Relaxed structures from a DFT study of an N vacancy near the interface of Si3N4 on Si(111)

They can include metastable forms and reference structures, such as a clean host or a free molecule. Learned potentials proposed many of the starting structures, and made any amorphous part.

A periodic cell (H50N165Si344, net moment 1 μB), relaxed in HSE06:
559
Lattice="11.5491 13.3358 0 -11.5491 13.3358 0 -0.9832 0.6514 26.3475" pbc="T T T"
Si 1.618 3.392 0.491
Si -4.106 6.502 0.452
Si -0.394 6.685 0.462
Si 1.612 16.724 0.495
Si -4.108 19.829 0.482
Si -0.401 20.018 0.472
Si 3.62 6.925 0.563
Si 3.614 20.259 0.562
Si 1.781 23.518 0.642
Si -5.858 10.204 0.711
Si 1.785 10.184 0.653
Si 5.694 10.213 0.725
Si -0.321 13.647 0.727
Si 11.229 13.654 0.722
Si -6.264 16.932 0.716
Si 5.288 16.937 0.703
Si -8.059 13.523 0.768
Si 3.494 13.527 0.772
Si -2.223 10.233 0.926
Si -2.225 23.572 0.93
Si -2.195 3.389 0.988
Si -2.195 16.712 1.004
Si -4.059 13.515 1.147
Si 7.492 13.523 1.146
Si 1.654 5.689 1.183
Si 1.649 19.022 1.187
Si -0.226 8.998 1.257
Si -0.229 22.334 1.256
Si -4.068 8.849 1.388
Si 7.481 8.849 1.396
Si -7.863 9.102 1.444
Si 3.69 9.103 1.45
Si -9.972 12.396 1.486
Si -6.081 12.402 1.545
Si 1.58 12.398 1.492
Si -6.103 19.096 1.536
Si 5.452 19.1 1.522
Si -2.21 5.666 1.588
Si 5.471 12.411 1.556
Si -8.059 15.719 1.571
Si 3.493 15.725 1.568
Si -4.279 15.808 1.611
Si 7.272 15.816 1.603
Si -2.208 18.993 1.605
Si -0.215 2.415 1.712
Si -0.214 15.742 1.721
Si -2.111 12.421 1.797
Si 9.439 12.426 1.795
Si 1.676 5.692 3.666
Si -0.219 9.014 3.713
Si 1.676 19.026 3.669
Si -0.219 22.35 3.712
Si -4.096 8.98 3.791
Si 7.454 8.982 3.795
Si 3.641 9.056 3.812
Si 3.64 22.391 3.807
Si -2.19 5.715 3.927
Si -9.914 12.397 3.858
Si -6.06 12.409 3.886
Si 1.635 12.398 3.863
Si 5.489 12.415 3.894
Si -7.989 15.724 3.916
Si 3.562 15.727 3.914
Si -4.155 15.753 3.948
Si 7.394 15.758 3.941
Si -2.188 19.046 3.939
Si -6.034 19.084 3.895
Si 5.517 19.086 3.886
Si -0.239 2.384 4.022
Si -0.237 15.715 4.03
Si -2.118 12.389 4.078
Si 9.432 12.393 4.076
Si 1.699 7.907 4.534
Si 1.699 21.242 4.532
Si 3.572 4.62 4.636
Si -2.143 7.951 4.619
Si -4.122 11.247 4.598
Si -7.973 11.272 4.609
Si 3.576 11.274 4.611
Si 7.429 11.25 4.598
Si 3.574 17.958 4.634
Si -2.142 21.286 4.62
Si -0.224 4.631 4.651
Si -6.021 7.957 4.674
Si 5.529 7.957 4.678
Si -0.21 11.209 4.684
Si -9.874 14.593 4.743
Si -6.058 14.623 4.71
Si 1.679 14.593 4.749
Si 5.492 14.629 4.712
Si 9.338 14.642 4.747
Si -4.125 17.96 4.715
Si -0.222 17.963 4.657
Si 7.425 17.965 4.712
Si -0.209 24.546 4.679
Si -2.21 14.637 4.752
Si 1.695 7.91 6.928
Si 1.696 21.245 6.927
Si -0.253 4.609 7.018
Si -2.168 7.941 6.983
Si -6.033 7.955 7.028
Si 5.517 7.957 7.029
Si -7.956 11.274 6.953
Si -4.135 11.275 6.973
Si -0.232 11.269 7.024
Si 3.59 11.276 6.954
Si 7.415 11.279 6.972
Si -7.96 17.936 7.022
Si -0.252 17.942 7.022
Si 3.59 17.937 7.022
Si -2.166 21.277 6.982
Si -0.229 24.607 7.018
Si -4.105 4.617 7.056
Si -9.87 14.607 7.088
Si -6.035 14.621 7.06
Si -2.207 14.615 7.1
Si 1.681 14.607 7.094
Si 5.514 14.626 7.061
Si 9.34 14.62 7.095
Si -4.105 17.949 7.056
Si 1.692 10.143 7.719
Si -2.194 10.174 7.713
Si -2.19 23.513 7.704
Si 1.693 23.479 7.715
Si -4.109 6.843 7.791
Si -0.231 6.827 7.758
Si 3.606 6.81 7.8
Si -6.049 10.185 7.8
Si 5.499 10.189 7.795
Si -11.808 13.513 7.84
Si -7.937 13.469 7.8
Si -0.256 13.51 7.849
Si 3.613 13.47 7.803
Si 3.606 20.146 7.803
Si -4.108 20.176 7.785
Si -0.23 20.162 7.757
Si -2.186 3.5 7.864
Si 1.657 3.51 7.851
Si -4.139 13.485 7.867
Si 7.409 13.489 7.866
Si -6.016 16.846 7.861
Si -2.186 16.831 7.865
Si 1.659 16.846 7.854
Si 5.534 16.85 7.863
Si -2.198 10.175 10.036
Si 1.688 10.177 10.042
Si -2.192 23.518 10.023
Si 1.691 23.513 10.038
Si -4.133 6.827 10.14
Si -0.233 6.815 10.105
Si -7.919 13.461 10.133
Si 3.631 13.461 10.137
Si -4.132 20.161 10.131
Si -0.232 20.15 10.104
Si -2.203 3.475 10.242
Si 1.645 3.516 10.227
Si 3.623 6.783 10.168
Si -6.055 10.184 10.165
Si 5.493 10.19 10.156
Si -11.803 13.55 10.211
Si -0.25 13.545 10.222
Si -5.981 16.842 10.246
Si -2.202 16.806 10.241
Si 5.568 16.845 10.25
Si 1.646 16.852 10.231
Si 3.623 20.118 10.172
Si -4.148 13.477 10.262
Si 7.399 13.481 10.261
Si -0.251 9.073 10.717
Si -0.249 22.411 10.708
Si 3.559 9.023 10.835
Si -4.102 9.062 10.84
Si -7.938 15.693 10.834
Si 3.612 15.694 10.837
Si -4.099 22.403 10.807
Si 3.557 22.357 10.841
Si -2.192 5.736 10.87
Si -9.856 12.392 10.878
Si -2.173 12.362 10.887
Si 1.7 12.388 10.892
Si 9.376 12.367 10.88
Si -2.192 19.069 10.863
Si 1.683 5.752 11.01
Si 1.681 19.088 11.015
Si -0.277 2.439 11.121
Si -6.076 12.358 11.115
Si 5.474 12.359 11.118
Si -0.277 15.774 11.125
Si -6 19.059 11.099
Si 5.549 19.06 11.107
Si -4.103 15.678 11.162
Si 7.448 15.682 11.165
Si -0.284 9.073 13.006
Si -0.285 22.416 12.995
Si 3.466 9.038 13.148
Si -7.944 15.689 13.132
Si 3.604 15.691 13.134
Si -4.152 22.424 13.116
Si -2.198 5.799 13.189
Si -4.158 9.077 13.159
Si -2.169 12.335 13.21
Si 9.377 12.344 13.201
Si 1.68 12.439 13.234
Si -9.884 12.452 13.216
Si -2.203 19.13 13.181
Si 3.46 22.376 13.156
Si 1.768 5.798 13.399
Si 1.762 19.138 13.405
Si -5.957 19.073 13.541
Si -0.3 2.567 13.559
Si -6.156 12.315 13.553
Si 5.396 12.315 13.56
Si -4.083 15.63 13.639
Si 7.469 15.638 13.642
Si -0.299 15.9 13.563
Si 5.591 19.073 13.552
Si -2.196 21.377 13.843
Si -2.189 8.039 13.878
Si -0.196 11.245 13.895
Si -0.205 24.588 13.886
Si -6.124 8.093 14.001
Si 5.444 8.101 13.964
Si -4.104 11.245 14.016
Si 7.449 11.245 14.006
Si -9.88 14.705 14.034
Si 1.671 14.699 14.037
Si 1.524 8.053 14.078
Si -7.903 17.819 14.084
Si 3.641 17.821 14.089
Si 1.51 21.394 14.083
Si -0.258 5.029 14.206
Si -8.17 11.116 14.176
Si 3.399 11.096 14.202
Si -0.268 18.369 14.21
Si -3.917 4.655 14.337
Si -2.015 14.392 14.297
Si 9.533 14.396 14.298
Si -6.231 14.547 14.34
Si 5.32 14.552 14.341
Si -3.927 17.981 14.323
H -3.922 11.049 15.486
H 7.642 11.038 15.473
N -1.872 8.213 15.596
N -6.171 8.707 15.619
N 5.456 8.766 15.562
N 0.158 11.211 15.633
N -1.902 21.566 15.561
N 0.136 24.552 15.624
N -9.586 14.796 15.74
N 1.963 14.794 15.742
N -8.002 17.222 15.689
N 3.536 17.226 15.694
N -0.549 5.867 15.817
N 1.036 8.417 15.8
N -8.563 10.445 15.816
N 3.02 10.393 15.841
H -4.452 15.489 15.804
H 7.095 15.507 15.796
N -0.579 19.217 15.815
N 1.005 21.762 15.801
N -1.7 13.575 15.858
N 9.845 13.579 15.857
H -2.195 22.472 15.913
N -3.459 4.815 16.029
H -2.179 9.106 15.967
N -3.481 18.135 16.015
H 6.256 8.466 16.113
N -6.765 14.571 16.069
N 4.785 14.585 16.067
H -5.41 8.377 16.206
Si -0.426 7.607 16.314
Si 1.337 10.088 16.324
Si -8.198 15.587 16.309
Si 3.349 15.59 16.311
Si -0.471 20.96 16.304
Si 1.311 23.434 16.322
H -10.014 14.131 16.387
H 1.541 14.126 16.39
Si -1.838 5.012 16.639
Si -7.253 9.575 16.629
Si 4.38 9.558 16.636
Si -1.871 18.364 16.632
H -0.302 3.19 16.676
Si -0.578 12.39 16.663
H -0.312 16.563 16.691
Si -0.592 25.722 16.663
N -4.398 15.591 16.815
N 7.158 15.609 16.805
N -1.276 3.395 16.859
N -1.287 16.759 16.874
Si -2.779 13.364 17.203
Si 8.772 13.371 17.202
N -4.502 13.016 17.272
N 7.049 13.052 17.257
Si -4.451 17.282 17.262
Si 7.106 17.295 17.263
Si -7.513 17.74 17.278
Si 4.032 17.741 17.283
Si -5.604 14.488 17.378
Si 5.949 14.515 17.374
H -3.492 21.233 17.405
H -3.36 7.908 17.538
N -5.913 17.976 17.518
N 5.635 17.97 17.509
H 3.233 20.963 17.517
H 3.551 7.524 17.623
N 5.223 10.658 17.631
H -8.046 12.414 17.575
H 3.526 12.385 17.591
H 2.026 5.491 17.69
N -6.329 10.572 17.679
N -1.873 11.915 17.675
N -10.903 13.045 17.725
N 0.658 13.044 17.73
H 1.999 18.764 17.679
N -1.888 25.246 17.673
N 3.996 8.413 17.846
N 3.663 21.842 17.794
N -8.28 16.225 17.889
N 3.267 16.221 17.892
N 2.973 5.555 18.043
N -0.701 8.157 18.047
N 1.014 10.385 18.023
Si -4.936 11.509 18.04
Si 6.62 11.557 18.016
N 2.937 18.871 18.043
N -0.807 21.526 18.024
N 0.969 23.724 18.021
N -2.074 19.206 18.124
N -1.985 5.824 18.151
H -11.253 13.869 18.206
H 0.311 13.869 18.21
Si -1.908 2.72 18.292
Si -1.919 16.07 18.298
Si -2.418 20.833 18.313
Si -2.272 7.45 18.394
N -2.168 14.39 18.434
N 9.387 14.381 18.44
N -3.695 10.369 18.533
N 7.821 10.382 18.505
N -8.341 12.141 18.505
N 3.225 12.137 18.527
N -3.374 3.625 18.642
N -3.39 16.969 18.648
Si -10.006 11.921 18.707
Si 1.56 11.926 18.713
H -1.518 5.377 18.93
H -1.526 18.831 18.89
Si 0.101 9.333 19.042
N -6.423 14.766 19.013
N 5.137 14.782 19.014
Si 0.044 22.667 19.032
Si -2.301 11.217 19.145
Si -2.335 24.53 19.136
H 0.147 3.523 19.158
Si 4.479 11.147 19.175
Si -7.1 11.155 19.177
H 0.117 16.891 19.169
Si -7.114 8.384 19.303
N -0.596 2.897 19.434
N -5.421 8.12 19.377
Si 4.727 8.366 19.403
N -0.61 16.243 19.439
N -5.667 12.068 19.481
N 5.899 12.08 19.483
H -4.225 14.417 19.542
H 7.331 14.418 19.541
Si -7.783 15.896 19.451
Si 3.769 15.901 19.454
Si -4.484 22.647 19.589
Si -4.203 9.258 19.676
Si 3.131 5.592 19.752
Si 3.08 18.916 19.753
Si -2.864 14.011 19.942
Si 8.687 13.997 19.946
H -9.902 15.065 19.923
H 1.628 15.134 19.923
N -3.339 21.168 19.857
N -3.072 7.786 19.992
N -1.192 10.155 20.006
N -1.235 23.471 20.002
Si -3.751 4.183 20.178
N 3.796 7.131 20.16
Si -5.976 13.583 20.168
Si 5.587 13.597 20.167
Si -3.767 17.552 20.177
N 3.702 20.467 20.152
N -4.934 5.421 20.296
N 1.218 9.007 20.346
N -7.43 9.816 20.265
N 4.215 9.796 20.302
N -2.953 12.333 20.318
N 8.575 12.318 20.308
N -7.479 17.489 20.281
N 4.072 17.504 20.276
N -4.974 18.777 20.313
N 1.159 22.325 20.341
N -10.053 11.958 20.439
N 1.503 11.969 20.444
N 1.59 6.132 20.537
Si -4.715 7.021 20.474
N -9.099 15.314 20.493
N 2.446 15.324 20.496
N 1.525 19.44 20.539
Si -4.91 20.392 20.545
H -2.752 21.352 20.679
Si 2.273 7.714 20.812
H -2.468 7.893 20.812
Si 2.191 21.026 20.826
N -2.255 4.53 20.931
N -2.273 17.877 20.939
Si -1.168 3.161 21.007
Si -1.189 16.504 21.012
N -4.343 9.938 21.212
N 7.138 9.894 21.201
N -2.385 15.158 21.155
N 9.174 15.153 21.152
N -4.768 16.594 21.234
N 6.782 16.582 21.234
Si -6.049 17.742 21.243
Si 5.516 17.755 21.226
N -7.183 12.944 21.263
N 4.373 12.974 21.258
Si 1.371 10.487 21.368
Si 1.343 23.812 21.362
Si -8.791 12.504 21.614
Si 2.771 12.524 21.607
N -4.997 14.009 21.563
N 6.57 14.005 21.566
Si -3.8 11.545 21.711
Si 7.705 11.517 21.684
N 0.35 3.93 21.777
Si -1.326 10.099 21.784
N 0.327 17.25 21.789
Si -1.359 23.406 21.771
Si 0.696 5.59 21.89
Si 0.661 18.909 21.909
Si -7.792 9.651 22.03
Si -3.943 15.306 21.969
Si 7.618 15.303 21.971
N -5.015 7.359 22.146
Si 3.785 9.66 22.055
Si -9.465 15.297 22.205
Si 2.083 15.304 22.21
N -5.035 20.685 22.237
N -8.828 10.93 22.332
N 2.753 10.946 22.319
N 2.748 8.272 22.377
N 2.711 21.603 22.373
Si -2.099 5.05 22.517
N -0.815 6.215 22.514
Si -4.949 8.982 22.54
N 0.159 10.432 22.516
Si -2.125 18.375 22.534
N -0.839 19.532 22.543
N 0.125 23.759 22.504
N -2.42 11.163 22.597
Si -6.062 13.139 22.565
Si 5.49 13.151 22.565
Si -4.964 22.315 22.583
N -2.462 24.469 22.568
N -1.928 8.696 22.754
N -9.124 13.675 22.763
N 2.436 13.684 22.767
N -1.957 22.016 22.761
N -6.359 18.305 22.895
N 5.204 18.325 22.874
N -5.009 11.899 22.997
N 6.521 11.892 22.989
H 2.627 5.498 23.103
N -6.472 9.564 23.054
N 5.068 9.559 23.116
H 2.606 18.831 23.105
N -10.937 15.272 23.183
N 0.612 15.262 23.192
N -3.47 5.524 23.316
N 1.705 5.892 23.279
N -8.209 16.022 23.254
N 3.341 16.036 23.253
N -3.491 18.832 23.348
N 1.685 19.224 23.284
N -1.583 3.618 23.389
Si -5.073 6.115 23.388
N -1.603 16.936 23.394
Si -5.092 19.421 23.442
Si 0.117 3.543 23.48
Si 0.096 16.861 23.489
Si -1.05 7.478 23.648
N -3.742 15.238 23.668
N 7.822 15.248 23.668
Si -1.075 20.806 23.66
Si 1.987 7.549 23.77
Si -2.64 9.917 23.784
Si 1.962 20.883 23.773
Si -2.652 23.253 23.783
N -6.587 13.897 24.012
N 4.972 13.917 24.011
Si -8.251 14.406 24.026
Si 3.307 14.421 24.028
Si -7.155 17.174 24.02
Si 4.407 17.193 24.005
N 0.438 8.211 24.131
N -4.261 9.538 24.07
Si -5.599 10.662 24.062
Si 5.947 10.679 24.084
N 0.414 21.545 24.135
N -4.266 22.887 24.098
Si 0.193 9.944 24.175
Si 0.176 23.28 24.165
Si -2.409 2.678 24.578
Si -5.191 14.851 24.562
Si 6.368 14.87 24.559
Si -2.421 15.996 24.586
N -1.376 10.159 24.905
H -9.536 11.192 24.949
Si -10.954 15.061 24.892
Si 0.597 15.053 24.899
N -5.953 16.302 24.897
N 5.613 16.326 24.881
N -1.388 23.508 24.897
Si -3.176 5.708 24.999
H 3.902 8.009 24.966
H 2.018 11.207 24.963
Si -3.181 19.024 25.026
H 3.89 21.326 24.959
N -1.848 6.876 25.128
N -1.863 20.204 25.144
N 0.641 3.5 25.157
N -4.798 6.453 25.151
N 2.974 7.654 25.17
H -6.601 12.251 25.215
H 4.968 12.283 25.243
N 0.629 16.829 25.163
H -5.271 16.975 25.242
H 6.296 17.001 25.218
N -4.806 19.761 25.193
N 2.956 20.99 25.167
N -1.185 1.481 25.346
N 1.13 10.832 25.267
H -1.416 11.084 25.311
N -1.189 14.803 25.35
H -8.158 18.903 25.328
H 3.381 18.906 25.321
N 1.121 24.165 25.255
H -1.426 24.434 25.302
N -6.478 11.251 25.378
N 5.08 11.281 25.399
N -9.387 14.332 25.38
N 2.17 14.335 25.384
N -7.668 18.021 25.405
N 3.887 18.032 25.393
N -2.99 4.043 25.588
H -3.886 13.31 25.609
H 7.671 13.327 25.606
N -2.991 17.358 25.606
H -3.398 11.268 25.835
H 8.146 11.274 25.842
N -4.476 14.09 25.864
N 7.074 14.101 25.862
